[TASK] N on O's site with added H near the interface of amorphous SiO2 on amorphous InGaZnO4 (model 2), 1.5 Å into the amorphous InGaZnO4 from interface 1 (remark: one site in one model; the glass itself may hold the carrier; the passivant doesn't stay bonded at the defect; includes a wider rearrangement of the stack; an unsure charge correction; the same calculation in HSE06 missed its lab check): thermodynamic charge-state transition energy (+5/0) measured from the valence band top of amorphous InGaZnO4 = 0.61 eV